DFT results

iodargyrite (silver(I) iodide) | DFT (PBEsol) | lattice parameter a: 4.558 Å | lattice parameter c: 7.448 Å | density: 5.819 g cm⁻³ | avg. NN distance rNN: 2.791 Å; vs expt.: a = 4.58, c = 7.494 Å (wurtzite, 298 K), density = 5.69 g/cm³ (iodargyrite, measured specific gravity)
Ir2Co5Ni (C2/m), +0.8% strain applied along the [100] axis | DFT (PBEsol) | lattice parameter a: 8.772 Å | b: 5.111 Å | lattice parameter c: 4.353 Å | density: 13.29 g cm⁻³ | avg. NN distance rNN: 2.519 Å | d_min(Ir–first shell): 2.523 Å